compound & case & method & remark & nuclear quadrupole interaction constant C_Q(¹¹⁵In) [MHz] \\
\hline
amorphous phase of InGaZnO$_{4}$ (270 K/ps quench) & In atom (bonded to 5 O; to 6 O without the defect; 2.15 Å from the defect) at an O vacancy holding one H (charge +1; as H on metal; the missing O was bonded to 2 In and 2 Ga; nearest metals Ga at 1.9 Å, In at 2.2 Å, Ga at 2.6 Å, In at 2.8 Å and In at 3.5 Å) & HSE06 on r²SCAN geometries & such values missed their lab check, which had only other elements; a learned potential made the glass & 242 \\